formula  symmetry  system  method  average DOS within approximately ±0.4 eV of the Fermi level [states/eV per atom]
Nb2CAs MAX phase  -  neutral As vacancy defect, calculated in a cell of 32 atoms  vdW-DF-cx  0.402
NaAlSi  P4/nmm  Ge substituting for Al, 1 in 8  TPSS  0.157